{"compound": "cubic BAs", "space_group": "F-43m", "system": "boron-site molybdenum, neutral charge state with 1 unpaired electron", "method": "DFT (r2SCAN)", "remark": "rough, as its electronic state depends on the k-points", "Mo self-force constant along the softest principal axis [eV/Å²]": 23.1, "on-site force constant of Mo along the intermediate principal axis [eV/Å²]": 23.7, "on-site force constant of Mo along the stiffest direction [eV/Å²]": 23.8}
{"compound": "ZnO", "system": "zinc-site molybdenum, net charge: +2, number of unpaired electrons: 2", "method": "DFT (r2SCAN)", "remark": "rough, as an atom is too loosely held to be harmonic; its structure depends on the supercell's size", "Mo self-force constant along the softest principal axis [eV/Å²]": 18.4, "on-site force constant of Mo along the intermediate principal axis [eV/Å²]": 35.6, "on-site force constant of Mo along the stiffest direction [eV/Å²]": 35.6}